{"compound": "Ga3PAsSb", "space_group": "Cmc21", "method": "PBEsol", "B0 [GPa]": 66}
{"compound": "Ti3Rh3Pt3CuPd2", "space_group": "P-1", "method": "PBEsol", "B0 [GPa]": 241}
{"compound": "orthorhombic Sc3ZnN", "space_group": "Cmcm", "method": "MACE-MPA-0 (machine-learned potential)", "B0 [GPa]": 85}
{"compound": "monoclinic Ga2SSeTe", "space_group": "Cm", "method": "SevenNet-0+D3(BJ) (machine-learned potential)", "B0 [GPa]": 41}
{"compound": "K2CeCuAgS4", "space_group": "Cm", "method": "PET-OMat-S (machine-learned potential)", "B0 [GPa]": 31}
{"compound": "monoclinic In7GaAl2P6As4", "space_group": "C2", "method": "PET-OMAD-S (machine-learned potential)", "B0 [GPa]": 63}
{"compound": "hexagonal Ca3AgGa3Sn2", "space_group": "P-62m", "method": "MACE-MPA-0 (machine-learned potential)", "B0 [GPa]": 42}
{"compound": "rhombohedral La2YScO6", "space_group": "R3", "method": "HSE06", "B0 [GPa]": 133}
{"compound": "monoclinic In3GaAl2AsP5", "space_group": "Cm", "method": "PET-OMAD-S (machine-learned potential)", "B0 [GPa]": 70}
{"compound": "hexagonal HfAuAl", "space_group": "P-62m", "method": "MACE-MPA-0 (machine-learned potential)", "B0 [GPa]": 152}
{"compound": "rhombohedral RuNi4Si10", "space_group": "R-3m", "method": "PBEsol", "B0 [GPa]": 163}
{"compound": "tetragonal Sc2AgGa2", "space_group": "P4/mbm", "method": "MACE-MPA-0 (machine-learned potential)", "B0 [GPa]": 77}
{"compound": "orthorhombic CaNi2P4", "space_group": "Fddd", "method": "PBEsol", "B0 [GPa]": 118}
{"compound": "HfRhAl", "space_group": "Pnma", "method": "PBEsol", "B0 [GPa]": 161}
{"compound": "Pd4Ag2Hg", "space_group": "Immm", "method": "PBEsol", "B0 [GPa]": 160}
{"compound": "orthorhombic PtNiCuRu", "space_group": "Imm2", "method": "PBEsol", "B0 [GPa]": 252}
{"compound": "WTiSiC3", "space_group": "P3m1", "method": "PET-OMat-S (machine-learned potential)", "B0 [GPa]": 191}
{"compound": "Ga3BP4", "space_group": "Pmm2", "method": "PBEsol", "B0 [GPa]": 98}
{"compound": "cubic RhInBi", "space_group": "F-43m", "method": "MACE-MPA-0 (machine-learned potential)", "B0 [GPa]": 64}
{"compound": "tetragonal Ba2IrPtGe", "space_group": "P4/nmm", "method": "HSE06", "B0 [GPa]": 51}
{"compound": "monoclinic Nb4Rh4AsP3", "space_group": "Pm", "method": "r2SCAN", "B0 [GPa]": 236}
{"compound": "Cd2Zn4S2TeSe3", "space_group": "Cm", "method": "Stillinger-Weber (force field)", "B0 [GPa]": 70}
{"compound": "tetragonal Zr6PtPd", "space_group": "I4/mmm", "method": "MACE-MPA-0 (machine-learned potential)", "B0 [GPa]": 128}
{"compound": "Si3GeS4Se4", "space_group": "P1", "method": "SevenNet-l3i5+D3(BJ) (machine-learned potential)", "B0 [GPa]": 15}